DFT results

Within vdW-DF, ordered TiMo$_{0.5}$W$_{0.5}$Ge$_2$Si$_2$ [#21] (remark: doubtful: it includes the strain energy of another functional's geometry) is found to have a ΔH$_f$ of -0.03 eV per atom.